Computed values

Within r2SCAN+rVV10 on r2SCAN geometries, an interstitial Cd in p-OSG (SiCOH), CH3/Si = 2/3 (charge +2, Fermi level at the gap centre, ⟨lowest-energy site⟩ averaged over the simulation cells) (remark: not checked against measurements; the glass is a bond-switching model) is found to have a dissolution energy relative to bulk Cd of 3.69 eV and a solution energy (atomic Cd reference) of 2.35 eV.

The reaction Al(acac)* + F* + Hacac(g) → Al(acac)2* + HF(g) at a top Al atom (originally bonded to 6 F) on α-AlF3(01-12) at its sixfold site (1.92 nm² cell) was studied in HSE06-D3(BJ)//r2SCAN+rVV10 (remark: not checked against measurements; a state may be metastable), where its reaction energy of ligand uptake equals 0.11 eV.

Ga on Si's site next to Sc on Si's site in 4H-SiC (space group P63mc) (in its lowest form at each charge) was studied in HSE06 (remark: the pair may not be bound; not checked against measurements), where its lowest eigenvalue of the elastic dipole tensor in charge state -2, with the Fermi level at the VBM (positive for lattice expansion) equals 19.5 eV, its intermediate principal value of the elastic dipole tensor (positive = expansive) for charge state -2, Fermi level at the VBM equals 21.3 eV and its maximum eigenvalue of the elastic dipole tensor P$_{ij}$ for q = -2 and E$_F$ = E$_{VBM}$ (positive = expansive) equals 23.2 eV.

interstitial H in the Ru(10$\bar{1}$0) subsurface (H coverage 14.4 atoms/nm² (10 per cell), most weakly bound atom at its most stable site 2.15–4.3 Å below the surface, the rest staying adsorbed) was studied in r2SCAN+rVV10 on rescaled rev-vdW-DF2 geometries (remark: the same calculation in rev-vdW-DF2 missed its lab check on pure metals), where its E$_{rel}$ with respect to H_ads equals 0.73 eV.

Within r²SCAN, boron trapped by the silicon vacancy in niobium disilicide (space group P6$_2$22) (7 Si and 5 Nb around the boron atom) is found to have a nearest B–Si separation of 2.43 Å, a nearest B–Nb separation of 2.57 Å and a B–vacancy distance (vacancy on the nearest ideal Si site) of 0.03 Å.

the TS of the protolysis SiH$_3$N(CH$_3$)$_2$(g) + PH$_3$(g) → PH$_2$SiH$_3$(g) + HN(CH$_3$)$_2$(g) (on the singlet surface) was studied in ωB97X-D3(BJ), where its Si···N separation in the bond undergoing cleavage equals 1.84 Å, its Mayer bond order for the Si-N bond being cleaved equals 0.77, its H···P separation in the bond undergoing cleavage equals 2.04 Å, its Mayer bond order for the H-P bond being cleaved equals 0.46, its forming Si–P bond length equals 3.03 Å and its Mayer bond order of the developing silicon–phosphorus bond equals 0.32.

Within r2SCAN on HSE06 geometries, a W–Lu defect pair (W$_{Hf}$–Lu$_{Hf}$) in monoclinic hafnia (charge 0, spin 1/2, about C1 symmetry, nucleus: O with 1 W at 1.93 Å and 2 Hf at 2.15 to 2.17 Å, 1.93 Å from the atom with the most spin) (remark: the sign means little, as η is near 1) is found to have an oxygen-17 quadrupole coupling constant (QCC) of -2.38 MHz.

Within transition-state theory with Eckart tunneling on ωB97M-V//ωB97X-D3(BJ), the protonolysis reaction W(OH)3Cl3(g) + H2O(g) → W(OH)4Cl2(g) + HCl(g) (remark: this method missed its lab check on rates; a lower saddle may exist) is found to have a log10 of the bimolecular rate constant in cm³/(molecule·s) at 100 °C (high-pressure limit) of -21.8, a log10 of the bimolecular rate constant in cm³/(molecule·s) at 200 °C (high-pressure limit) of -20.2, a log10 of the bimolecular rate constant in cm³/(molecule·s) at 300 °C (high-pressure limit) of -19.2 and a log10 of the bimolecular rate constant in cm³/(molecule·s) at 400 °C (high-pressure limit) of -18.4.

Within r2SCAN on HSE06 geometries, a vacancy–Mn defect pair (v$_{Ga}$–Mn$_{Ga}$) in wurtzite gallium(III) nitride (space group P6$_3$mc) (charge +1, spin 2, about C1 symmetry, nucleus: Mn with 4 N at 1.68 to 1.86 Å, part of the defect and with the most spin) (remark: transition-metal guests' couplings missed their lab check; a state with opposed spins is lower; the ground state is unsure; the orbital term is left out, and may be large) is found to have a ⁵⁵Mn Fermi contact parameter of -30.7 MHz and a ⁵⁵Mn anisotropic hyperfine coupling b (A∥ = a + 2b) of -16.3 MHz.

An O atom (bonded to 4 In at 2.08 to 2.43 Å) in In$_2$O$_3$ in the amorphous state (pristine, quenched model 6) was studied in HSE06 on r2SCAN geometries (remark: such values missed their lab check; a learned potential made the glass), where its ¹⁷O quadrupole coupling C_Q (eQV_zz/h) equals 3.58 MHz.

Within PBE0-D3(BJ)/SMD//B3LYP-D4, the reaction of H$_3$O⁺(aq) with the TiO$_2$ model cluster Ti(OH)$_3$-OTi(OH)$_3$ that hydrolyzes the Ti–O bond (hydrolytic pathway, 1 M etchant, 2 added explicit waters) (remark: this method missed its lab check; includes the metal's uptake of water; the metal may hold too few waters; forms with a further bridge, which can be much lower, were left out) is found to have a ΔG$_{RC}$ relative to isolated reactants (T = 25 °C) of -16.6 kJ/mol, an activation free energy ΔG‡ for breaking the Ti-O bond at 25 °C (referenced to infinitely separated reactants) of 21.4 kJ/mol and a Gibbs energy ΔG of the post-reactive complex relative to the reactants at infinite separation (25 °C) of 16.0 kJ/mol.

Ta diffusion by exchange with a vacancy in Al3 Ru2 (space group I4/mmm) (initial configuration Ta on Ru site plus V(Ru), ground-state pair has Ta shifted to the Al site) was studied in RPBE on r2SCAN geometries (remark: the same calculation in r2SCAN missed its lab check; an upper bound), where its Q at fixed vacancy concentration equals 2.88 eV.

An Ag dopant on a Hf site in ordered Hf$_{0.5}$Zr$_{0.5}$O$_2$ (space group Pc) (polar orthorhombic phase, Hf and Zr in alternate (001) planes, charge -1, atom: Ag with 6 O at 2.02 to 2.58 Å, part of the defect) was studied in HSE06 ΔSCF on r2SCAN geometries (remark: such values missed their lab check, which had only other elements), where its ΔE$_B$(Ag 3d) relative to Ag_Hf (q = -3) equals 3.80 eV.

the reaction WOCl4(g) + 3 HCOOH(g) → W(s) + 3 CO2(g) + 4 HCl(g) + H2O(g) was studied in RPBE//rev-vdW-DF2 (remark: this method missed its lab check, putting depositions too far uphill), where its electronic contribution to the reaction energy equals 0.87 eV, its reaction free energy at 200 °C with each gas at 1 bar equals -1.92 eV, its reaction free energy at 300 °C with each gas at 1 bar equals -2.42 eV and its reaction free energy at 400 °C with each gas at 1 bar equals -2.92 eV.

Within r²SCAN, an O atom (bonded to 2 In and 1 Ga; 2.83 Å from the defect) at an O vacancy with one H 4.3 Å away (charge -1; as H on metal; the missing O was bonded to 1 In and 2 Ga; the metals nearest to the vacant site are Ga at 1.6 Å, Ga at 1.7 Å, In at 1.8 Å, Ga at 2.7 Å and Ga at 4.2 Å) in amorphous In-Ga oxide (In:Ga = 1:1) (remark: such values missed their lab check; a learned potential made the glass; metals trap two of the electrons, and in HSE06 such forms are almost never as stable as charge +1) is found to have a ¹⁷O quadrupole coupling C_Q (eQV_zz/h) of 4.49 MHz and a η (EFG) of 0.54.

Within PBEsol on HSE06 geometries, C on O's site next to interstitial Cu in alpha-quartz SiO2 (space group P3221) (charge +2, spin 1/2, about C1 symmetry, nucleus: Cu with 2 O at 1.86 to 1.89 Å and 1 C at 2.11 Å, part of the defect, 2.11 Å from the atom with the most spin) (remark: may be spin-contaminated) is found to have a site spin magnetisation (Voronoi-cell integration) of -0.013 electrons.

Within PBE0-D3(BJ)//ωB97X-D3(BJ), the gas-phase dissociative ionization e⁻ + ScCp2(SiH3) → ScCp(SiH3)⁺ + Cp + 2 e⁻ (remark: not checked against measurements) is found to have a thermodynamic threshold energy at 0 K of 10.38 eV.

Within rev-vdW-DF2, the reaction Rh(acac)(cod)* → Rh(cod)* + acac* on Rh(211) precovered with 5.6 Al per nm² (1.78 nm² cell, acac: acetylacetonate, cod: 1,5-cyclooctadiene) (remark: this method missed its lab check on clean surfaces' barriers; the clean surface was searched harder than the layer; no saddle was found on the path) is found to have an E$_{max}$(covered) − E$_{max}$(clean) along the proposed path, each referenced to the gas of 0.07 eV.

Within r2SCAN ΔSCF, the O atom (of those within 4 Å) whose 1s level changes most at an O vacancy holding one H (charge +1) in amorphous oxide with a metal composition of In:Ga:Zn = 1:1:2 (remark: not checked against measurements; a learned potential made the glass; without the cell's charged background, about 0.2 eV higher per unit of positive charge; some sites include a lasting rearrangement of the glass) is found to have an average O 1s chemical shift from the mean oxygen binding energy in the defect-free film (24 sites) of 0.29 eV, an O 1s core-level binding energy shift relative to the O average in the defect-free film (minimum over 24 sites) of -0.93 eV, a shift in O 1s core-electron binding energy (ΔCEBE) from the O average of the film without defects, maximum of 24 sites of 1.15 eV, an average O 1s BE shift for the 3 sites with 1 Ga and 2 Zn nearest neighbors (vs. the O mean in the defect-free film) of 0.08 eV, an average O 1s BE shift for the 3 sites with 1 Ga and 3 Zn nearest neighbors (vs. the O mean in the defect-free film) of 0.86 eV and an average O 1s BE shift for the 3 sites with 1 In and 2 Ga nearest neighbors (vs. the O mean in the defect-free film) of 0.51 eV.

the surface reaction CHOH_ads → HCO_ads + H_ads on RuAl(110), Al/Ru termination was studied in r2SCAN+rVV10//rev-vdW-DF2 (remark: not checked against measurements; the slab's lower magnetic state isn't used), where its reaction energy at infinite separation of the adsorbed species equals -1.01 eV.

The band of the antisymmetric W-F stretch of F bonded to W (one mode per cell) at the reacting site after the step O-H* + WF6 → O-WF5* + HF on a-InGaZnO$_4$ (6.9 OH/nm²) (1.2 nm² supercell) was studied in PBEsol (remark: one small patch, and a learned potential made the glass; the product may have lower forms), where its mean internuclear distance r of the bonds taking part in the stretch equals 1.914 Å.

Within LDA, Ruddlesden-Popper Sr$_4$Ti$_3$O$_{10}$ with 1 Sr replaced by K and 1 Ti replaced by Ta per 2 formula units (lowest-energy configuration located, stress-free cell, space-group symmetry C2, ideal RP axes chosen with a ≤ b) (remark: not checked against measurements) is found to have an a-axis lattice constant of 3.848 Å, a b-axis lattice constant of 3.849 Å, a length of lattice vector c of 28.207 Å, a volume per f.u. of 208.85 Å^3 and a mean bridging-anion bond angle between neighbouring octahedra of 170.0 deg.

a V_O–Cl complex near the o-Hf$_{0.5}$Zr$_{0.5}$O$_2$(100)/a-Al$_2$O$_3$ interface (z = 0.7 Å into amorphous Al$_2$O$_3$, with z = 0 at interface 1) was studied in HSE06 (remark: one site in one model; not checked against measurements), where its binding energy of Cl relative to a free Cl atom (positive if bound), charge state +1 before and after binding equals 2.90 eV and its binding energy (positive if bound) relative to a free Cl atom (Fermi level at the CBM of orthorhombic Hf0.5Zr0.5O2) equals 2.10 eV.

Within RPBE, an ordered alloy formed by replacing 1 out of every 8 N atoms with P in titanium mononitride (space group Fm$\bar{3}$m) (neutral Ti8N7P cell of symmetry Fm-3m, in tension along [100], other stresses relaxed) is found to have a true tensile stress at 1% strain of 4.13 GPa, a true tensile stress at 2.5% strain of 9.50 GPa, a true tensile stress at 5% strain of 16.5 GPa, a true tensile stress at 7.5% strain of 21.4 GPa, a true tensile stress at 10% strain of 24.4 GPa and a true tensile stress at 12.5% strain of 25.3 GPa.